Fe2O3Sr (space group Cmmm), (100) surface plane, 3.8 Å thick film by revPBE -> net moment 1.33 μB per atom
CrSiTe3 (space group R-3), sheet, 2 layers by r²SCAN -> net moment 0.60 μB per atom
CdCl2-type nickel dichloride, isolated sheet, 3-layer slab by WC -> net moment 0.67 μB per atom
Ni (nickel), slab cut parallel to the (111) plane, approximately 10 Å thick, with Au on the outermost Ni sites by LDA -> net moment 0.34 μB per atom